compound & symmetry & system & method & remark & energy of formation [eV] \\
\hline
Ti5Rh3 & No. 193 & neutral vacant Rh site, 32-atom cell, Ti-rich & GGA-PBEsol & - & 1.63 \\
SrAu6Ga4 & P-6m2 & neutral Au vacancy (4-fold site), 33-atom cell, from the pure elements & MS1 & doubtful: it includes the strain energy of another functional's geometry & 1.22 \\